Simulation summary

* Sn4As3 [R-3m], r2SCAN structure: r2SCAN with spin–orbit coupling + Boltzmann transport with a constant mean free path (remark: the same calculation in r2SCAN missed its lab check; without dispersion, so weakly bound layers or chains may lie too far apart; the mean Hall coefficient's sign depends on the scattering that is assumed) normal Hall coefficient at 295 K (low field along a, negative for n-type conduction) 2.86 ×10⁻¹⁰ m³/C, weak-field ordinary Hall constant at 295 K for a c-axis field (positive if hole-like) 2.96 ×10⁻¹⁰ m³/C, ordinary R$_{H}$ at 295 K (low-field limit, directional average, negative if electron-like) 2.89 ×10⁻¹⁰ m³/C
* rhombohedral ZrBr [R$\bar{3}$m, rhombohedral], relaxed using the r2SCAN functional: LAK + Boltzmann transport with a constant relaxation time (remark: the same calculation in r2SCAN missed its lab check on Hall coefficients for a constant mean free path; without dispersion, so weakly bound layers or chains may lie too far apart; its Fermi surface is small, so slight doping could change this greatly; it has a gap, or nearly one, in some functional, so may be no metal; the mean Hall coefficient's sign depends on the scattering that is assumed; so anisotropic that a polycrystal's value can lie far from the mean; numerically unsure, as it hardly conducts in one direction) normal Hall coefficient at 295 K (low field along a, negative for n-type conduction) 14.6 ×10⁻¹⁰ m³/C, weak-field ordinary Hall constant at 295 K for a c-axis field (positive if hole-like) 518 ×10⁻¹⁰ m³/C, ordinary R$_{H}$ at 295 K (low-field limit, directional average, negative if electron-like) 182 ×10⁻¹⁰ m³/C
* SrPd4B [Pnma], r2SCAN structure, axes b < a < c: HSE06 + Boltzmann transport with a constant mean free path (remark: the same calculation in r2SCAN missed its lab check; the mean Hall coefficient's sign depends on the scattering that is assumed; so anisotropic that a polycrystal's value can lie far from the mean) normal Hall coefficient at 295 K (low field along a, negative for n-type conduction) 7.72 ×10⁻¹⁰ m³/C, weak-field ordinary Hall coefficient at 295 K with the magnetic field along the b axis -1.39 ×10⁻¹⁰ m³/C, weak-field ordinary Hall constant at 295 K for a c-axis field (positive if hole-like) -7.51 ×10⁻¹⁰ m³/C, ordinary R$_{H}$ at 295 K (low-field limit, directional average, negative if electron-like) -0.394 ×10⁻¹⁰ m³/C
* C36 NbZn2 [P63/mmc], r2SCAN structure: LAK + Boltzmann transport with a constant relaxation time (remark: the same calculation in r2SCAN missed its lab check on Hall coefficients for a constant mean free path; the mean Hall coefficient's sign depends on the scattering that is assumed) normal Hall coefficient at 295 K (low field along a, negative for n-type conduction) 0.241 ×10⁻¹⁰ m³/C, weak-field ordinary Hall constant at 295 K for a c-axis field (positive if hole-like) -8.89 ×10⁻¹⁰ m³/C, ordinary R$_{H}$ at 295 K (low-field limit, directional average, negative if electron-like) -2.81 ×10⁻¹⁰ m³/C
* orthorhombic Sc$_{5}$Re$_{2}$C$_{7}$ [Cmmm, orthorhombic], at the r2SCAN equilibrium geometry, lattice constants ordered c < a < b: r2SCAN with spin–orbit coupling + Boltzmann transport with a constant relaxation time (remark: the same calculation in r2SCAN missed its lab check on Hall coefficients for a constant mean free path; a component's sign depends on the scattering that is assumed; so anisotropic that a polycrystal's value can lie far from the mean) normal Hall coefficient at 295 K (low field along a, negative for n-type conduction) 7.16 ×10⁻¹⁰ m³/C, weak-field ordinary Hall coefficient at 295 K with the magnetic field along the b axis 1.46 ×10⁻¹⁰ m³/C, weak-field ordinary Hall constant at 295 K for a c-axis field (positive if hole-like) 22.4 ×10⁻¹⁰ m³/C, ordinary R$_{H}$ at 295 K (low-field limit, directional average, negative if electron-like) 10.3 ×10⁻¹⁰ m³/C
* hexagonal MoP [P$\bar{6}$m2, hexagonal], relaxed using the r2SCAN functional: r2SCAN with spin–orbit coupling + Boltzmann transport with a constant relaxation time (remark: the same calculation in r2SCAN missed its lab check on Hall coefficients for a constant mean free path; the mean Hall coefficient's sign depends on the scattering that is assumed) normal Hall coefficient at 295 K (low field along a, negative for n-type conduction) 0.994 ×10⁻¹⁰ m³/C, weak-field ordinary Hall constant at 295 K for a c-axis field (positive if hole-like) -3.17 ×10⁻¹⁰ m³/C, ordinary R$_{H}$ at 295 K (low-field limit, directional average, negative if electron-like) -0.394 ×10⁻¹⁰ m³/C
* tetragonal LaPd$_{2}$Sb$_{2}$ [P4/nmm, tetragonal], relaxed using the r2SCAN functional: r2SCAN with spin–orbit coupling + Boltzmann transport with a constant relaxation time (remark: the same calculation in r2SCAN missed its lab check on Hall coefficients for a constant mean free path) normal Hall coefficient at 295 K (low field along a, negative for n-type conduction) 6.69 ×10⁻¹⁰ m³/C, weak-field ordinary Hall constant at 295 K for a c-axis field (positive if hole-like) -1.95 ×10⁻¹⁰ m³/C, ordinary R$_{H}$ at 295 K (low-field limit, directional average, negative if electron-like) 3.81 ×10⁻¹⁰ m³/C
* A15 Mo3Al [Pm-3n], r2SCAN structure: PBEsol + Boltzmann transport with a constant relaxation time (remark: the same calculation in r2SCAN missed its lab check on Hall coefficients for a constant mean free path; the mean Hall coefficient's sign depends on the scattering that is assumed) low-field Hall coefficient R$_{0}$ at T = 295 K 0.214 ×10⁻¹⁰ m³/C
* orthorhombic La$_{5}$Ni$_{6}$In$_{11}$ [Cmmm, orthorhombic], at the r2SCAN equilibrium geometry, lattice constants ordered c < a < b: LAK + Boltzmann transport with a constant mean free path (remark: the same calculation in r2SCAN missed its lab check; so anisotropic that a polycrystal's value can lie far from the mean) normal Hall coefficient at 295 K (low field along a, negative for n-type conduction) -3.98 ×10⁻¹⁰ m³/C, weak-field ordinary Hall coefficient at 295 K with the magnetic field along the b axis 15.9 ×10⁻¹⁰ m³/C, weak-field ordinary Hall constant at 295 K for a c-axis field (positive if hole-like) -16.5 ×10⁻¹⁰ m³/C, ordinary R$_{H}$ at 295 K (low-field limit, directional average, negative if electron-like) -1.53 ×10⁻¹⁰ m³/C
* Bi$_{2}$Ir$_{2}$O$_{7}$ pyrochlore, relaxed using the r2SCAN functional: HSE06 + Boltzmann transport with a constant relaxation time (remark: the same calculation in r2SCAN missed its lab check on Hall coefficients for a constant mean free path) low-field Hall coefficient R$_{0}$ at T = 295 K 3.11 ×10⁻¹⁰ m³/C
* orthorhombic RuB$_{2}$ [Pmmn, orthorhombic], relaxed using the r2SCAN functional, a the shortest axis and b the longest: r2SCAN + Boltzmann transport with a constant relaxation time (remark: this method missed its lab check on Hall coefficients for a constant mean free path; a component's sign depends on the scattering that is assumed) normal Hall coefficient at 295 K (low field along a, negative for n-type conduction) 0.416 ×10⁻¹⁰ m³/C, weak-field ordinary Hall coefficient at 295 K with the magnetic field along the b axis 2.97 ×10⁻¹⁰ m³/C, weak-field ordinary Hall constant at 295 K for a c-axis field (positive if hole-like) 6.47 ×10⁻¹⁰ m³/C, ordinary R$_{H}$ at 295 K (low-field limit, directional average, negative if electron-like) 3.29 ×10⁻¹⁰ m³/C
* La3Pd4 [R-3], r2SCAN structure: r2SCAN with spin–orbit coupling + Boltzmann transport with a constant relaxation time (remark: the same calculation in r2SCAN missed its lab check on Hall coefficients for a constant mean free path; the mean Hall coefficient's sign depends on the scattering that is assumed; so anisotropic that a polycrystal's value can lie far from the mean) normal Hall coefficient at 295 K (low field along a, negative for n-type conduction) 0.980 ×10⁻¹⁰ m³/C, weak-field ordinary Hall constant at 295 K for a c-axis field (positive if hole-like) 6.31 ×10⁻¹⁰ m³/C, ordinary R$_{H}$ at 295 K (low-field limit, directional average, negative if electron-like) 2.76 ×10⁻¹⁰ m³/C
* tetragonal BaIr$_{2}$B$_{2}$ [I4/mmm, tetragonal], relaxed using the r2SCAN functional: LAK + Boltzmann transport with a constant relaxation time (remark: the same calculation in r2SCAN missed its lab check on Hall coefficients for a constant mean free path) normal Hall coefficient at 295 K (low field along a, negative for n-type conduction) -10.4 ×10⁻¹⁰ m³/C, weak-field ordinary Hall constant at 295 K for a c-axis field (positive if hole-like) 9.97 ×10⁻¹⁰ m³/C, ordinary R$_{H}$ at 295 K (low-field limit, directional average, negative if electron-like) -3.63 ×10⁻¹⁰ m³/C
* rhombohedral KZrS$_{2}$ [R$\bar{3}$m, rhombohedral], relaxed using the r2SCAN functional: r2SCAN with spin–orbit coupling + Boltzmann transport with a constant mean free path (remark: the same calculation in r2SCAN missed its lab check; the lattice has imaginary phonons at 295 K in one or more functionals; so anisotropic that a polycrystal's value can lie far from the mean) normal Hall coefficient at 295 K (low field along a, negative for n-type conduction) -3.13 ×10⁻¹⁰ m³/C, weak-field ordinary Hall constant at 295 K for a c-axis field (positive if hole-like) -4.31 ×10⁻¹⁰ m³/C, ordinary R$_{H}$ at 295 K (low-field limit, directional average, negative if electron-like) -3.53 ×10⁻¹⁰ m³/C
* hexagonal SrHgPb [P6$_{3}$mc, hexagonal], relaxed using the r2SCAN functional: r2SCAN + Boltzmann transport with a constant relaxation time (remark: this method missed its lab check on Hall coefficients for a constant mean free path) normal Hall coefficient at 295 K (low field along a, negative for n-type conduction) -38.2 ×10⁻¹⁰ m³/C, weak-field ordinary Hall constant at 295 K for a c-axis field (positive if hole-like) -88.5 ×10⁻¹⁰ m³/C, ordinary R$_{H}$ at 295 K (low-field limit, directional average, negative if electron-like) -55.0 ×10⁻¹⁰ m³/C
* BaNi12B6 [R-3m], r2SCAN structure: r2SCAN + Boltzmann transport with a constant relaxation time (remark: this method missed its lab check on Hall coefficients for a constant mean free path; a component's sign depends on the scattering that is assumed) normal Hall coefficient at 295 K (low field along a, negative for n-type conduction) -1.54 ×10⁻¹⁰ m³/C, weak-field ordinary Hall constant at 295 K for a c-axis field (positive if hole-like) -0.274 ×10⁻¹⁰ m³/C, ordinary R$_{H}$ at 295 K (low-field limit, directional average, negative if electron-like) -1.12 ×10⁻¹⁰ m³/C
* monoclinic CuNbTe$_{2}$ [P2$_{1}$/m, monoclinic], r2SCAN-relaxed structure, b < a < c: PBEsol + Boltzmann transport with a constant mean free path (remark: the same calculation in r2SCAN missed its lab check; so anisotropic that a polycrystal's value can lie far from the mean) ordinary R$_{H}$ at 295 K (low-field limit, directional average, negative if electron-like) 0.851 ×10⁻¹⁰ m³/C
* rhombohedral Y$_{2}$Rh$_{3}$Ge [R$\bar{3}$m, rhombohedral], relaxed using the r2SCAN functional: PBEsol + Boltzmann transport with a constant mean free path (remark: the same calculation in r2SCAN missed its lab check; so anisotropic that a polycrystal's value can lie far from the mean) normal Hall coefficient at 295 K (low field along a, negative for n-type conduction) -1.46 ×10⁻¹⁰ m³/C, weak-field ordinary Hall constant at 295 K for a c-axis field (positive if hole-like) 2.95 ×10⁻¹⁰ m³/C, ordinary R$_{H}$ at 295 K (low-field limit, directional average, negative if electron-like) 0.009 ×10⁻¹⁰ m³/C
* hexagonal Sc$_{5}$Pt$_{9}$Si$_{7}$ [P$\bar{6}$, hexagonal], relaxed using the r2SCAN functional: LAK + Boltzmann transport with a constant mean free path (remark: the same calculation in r2SCAN missed its lab check; so anisotropic that a polycrystal's value can lie far from the mean) normal Hall coefficient at 295 K (low field along a, negative for n-type conduction) 30.2 ×10⁻¹⁰ m³/C, weak-field ordinary Hall constant at 295 K for a c-axis field (positive if hole-like) -27.0 ×10⁻¹⁰ m³/C, ordinary R$_{H}$ at 295 K (low-field limit, directional average, negative if electron-like) 11.2 ×10⁻¹⁰ m³/C
* orthorhombic IrCuAl$_{2}$ [Cmme, orthorhombic], relaxed using the r2SCAN functional, a the shortest axis and b the longest: HSE06 + Boltzmann transport with a constant mean free path (remark: the same calculation in r2SCAN missed its lab check; a component's sign depends on the scattering that is assumed; so anisotropic that a polycrystal's value can lie far from the mean) normal Hall coefficient at 295 K (low field along a, negative for n-type conduction) 27.1 ×10⁻¹⁰ m³/C, weak-field ordinary Hall coefficient at 295 K with the magnetic field along the b axis 3.73 ×10⁻¹⁰ m³/C, weak-field ordinary Hall constant at 295 K for a c-axis field (positive if hole-like) -25.7 ×10⁻¹⁰ m³/C, ordinary R$_{H}$ at 295 K (low-field limit, directional average, negative if electron-like) 1.71 ×10⁻¹⁰ m³/C
* L12 LaPb3 [Pm-3m], r2SCAN structure: r2SCAN + Boltzmann transport with a constant relaxation time (remark: this method missed its lab check on Hall coefficients for a constant mean free path; the mean Hall coefficient's sign depends on the scattering that is assumed) low-field Hall coefficient R$_{0}$ at T = 295 K -0.197 ×10⁻¹⁰ m³/C
* CaSn3 [Pm-3m], r2SCAN structure: LAK + Boltzmann transport with a constant relaxation time (remark: the same calculation in r2SCAN missed its lab check on Hall coefficients for a constant mean free path; the lattice has imaginary phonons at 295 K in one or more functionals) low-field Hall coefficient R$_{0}$ at T = 295 K 3.64 ×10⁻¹⁰ m³/C
* tetragonal MgAl$_{2}$ [I4$_{1}$/amd, tetragonal], relaxed using the r2SCAN functional: r2SCAN + Boltzmann transport with a constant mean free path (remark: this method missed its lab check; the bands' parts of the mean Hall coefficient nearly cancel, so unequal scattering could change even its sign) normal Hall coefficient at 295 K (low field along a, negative for n-type conduction) 0.060 ×10⁻¹⁰ m³/C, weak-field ordinary Hall constant at 295 K for a c-axis field (positive if hole-like) -0.633 ×10⁻¹⁰ m³/C, ordinary R$_{H}$ at 295 K (low-field limit, directional average, negative if electron-like) -0.171 ×10⁻¹⁰ m³/C
* tetragonal Pd$_{5}$SnSi [P4/mmm, tetragonal], relaxed using the r2SCAN functional: HSE06 + Boltzmann transport with a constant relaxation time (remark: the same calculation in r2SCAN missed its lab check on Hall coefficients for a constant mean free path) normal Hall coefficient at 295 K (low field along a, negative for n-type conduction) 7.12 ×10⁻¹⁰ m³/C, weak-field ordinary Hall constant at 295 K for a c-axis field (positive if hole-like) 1.70 ×10⁻¹⁰ m³/C, ordinary R$_{H}$ at 295 K (low-field limit, directional average, negative if electron-like) 5.31 ×10⁻¹⁰ m³/C
* ThCr2Si2-type SrCo2Si2 [I4/mmm], r2SCAN structure: LAK + Boltzmann transport with a constant relaxation time (remark: the same calculation in r2SCAN missed its lab check on Hall coefficients for a constant mean free path; the mean Hall coefficient's sign depends on the scattering that is assumed) normal Hall coefficient at 295 K (low field along a, negative for n-type conduction) 5.05 ×10⁻¹⁰ m³/C, weak-field ordinary Hall constant at 295 K for a c-axis field (positive if hole-like) -2.06 ×10⁻¹⁰ m³/C, ordinary R$_{H}$ at 295 K (low-field limit, directional average, negative if electron-like) 2.68 ×10⁻¹⁰ m³/C
* PtPb3Bi [P42/mnm], r2SCAN structure: HSE06 + Boltzmann transport with a constant mean free path (remark: the same calculation in r2SCAN missed its lab check; without dispersion, so weakly bound layers or chains may lie too far apart; the mean Hall coefficient's sign depends on the scattering that is assumed) normal Hall coefficient at 295 K (low field along a, negative for n-type conduction) 1.40 ×10⁻¹⁰ m³/C, weak-field ordinary Hall constant at 295 K for a c-axis field (positive if hole-like) -3.83 ×10⁻¹⁰ m³/C, ordinary R$_{H}$ at 295 K (low-field limit, directional average, negative if electron-like) -0.344 ×10⁻¹⁰ m³/C
* orthorhombic Y$_{4}$C$_{5}$ [Pbam, orthorhombic], at the r2SCAN equilibrium geometry, lattice constants ordered c < a < b: r2SCAN with spin–orbit coupling + Boltzmann transport with a constant relaxation time (remark: the same calculation in r2SCAN missed its lab check on Hall coefficients for a constant mean free path) normal Hall coefficient at 295 K (low field along a, negative for n-type conduction) -3.87 ×10⁻¹⁰ m³/C, weak-field ordinary Hall coefficient at 295 K with the magnetic field along the b axis -3.72 ×10⁻¹⁰ m³/C, weak-field ordinary Hall constant at 295 K for a c-axis field (positive if hole-like) 11.4 ×10⁻¹⁰ m³/C, ordinary R$_{H}$ at 295 K (low-field limit, directional average, negative if electron-like) 1.28 ×10⁻¹⁰ m³/C
* cubic Li$_{2}$AuSb [F$\bar{4}$3m, cubic], relaxed using the r2SCAN functional: LAK + Boltzmann transport with a constant relaxation time (remark: the same calculation in r2SCAN missed its lab check on Hall coefficients for a constant mean free path; the lattice has imaginary phonons at 295 K in one or more functionals) low-field Hall coefficient R$_{0}$ at T = 295 K 4.77 ×10⁻¹⁰ m³/C
* Sc4Ru7Ge6 [Im-3m], r2SCAN structure: r2SCAN with spin–orbit coupling + Boltzmann transport with a constant mean free path (remark: the same calculation in r2SCAN missed its lab check; the mean Hall coefficient's sign depends on the scattering that is assumed) low-field Hall coefficient R$_{0}$ at T = 295 K 1.17 ×10⁻¹⁰ m³/C
* orthorhombic TaNiB$_{2}$ [Pnma, orthorhombic], r2SCAN-relaxed structure, b < a < c: PBEsol + Boltzmann transport with a constant mean free path (remark: the same calculation in r2SCAN missed its lab check; a component's sign depends on the scattering that is assumed; so anisotropic that a polycrystal's value can lie far from the mean) normal Hall coefficient at 295 K (low field along a, negative for n-type conduction) -3.71 ×10⁻¹⁰ m³/C, weak-field ordinary Hall coefficient at 295 K with the magnetic field along the b axis 8.30 ×10⁻¹⁰ m³/C, weak-field ordinary Hall constant at 295 K for a c-axis field (positive if hole-like) 0.865 ×10⁻¹⁰ m³/C, ordinary R$_{H}$ at 295 K (low-field limit, directional average, negative if electron-like) 1.82 ×10⁻¹⁰ m³/C
* CaNiIn2 [Cmcm], r2SCAN structure, axes a < c < b: HSE06 + Boltzmann transport with a constant mean free path (remark: the same calculation in r2SCAN missed its lab check; a component's sign depends on the scattering that is assumed) normal Hall coefficient at 295 K (low field along a, negative for n-type conduction) -0.990 ×10⁻¹⁰ m³/C, weak-field ordinary Hall coefficient at 295 K with the magnetic field along the b axis 3.73 ×10⁻¹⁰ m³/C, weak-field ordinary Hall constant at 295 K for a c-axis field (positive if hole-like) -0.999 ×10⁻¹⁰ m³/C, ordinary R$_{H}$ at 295 K (low-field limit, directional average, negative if electron-like) 0.582 ×10⁻¹⁰ m³/C
* Y6Pt13Ga4 [Im-3m], r2SCAN structure: r2SCAN with spin–orbit coupling + Boltzmann transport with a constant mean free path (remark: the same calculation in r2SCAN missed its lab check; the mean Hall coefficient's sign depends on the scattering that is assumed) low-field Hall coefficient R$_{0}$ at T = 295 K -1.80 ×10⁻¹⁰ m³/C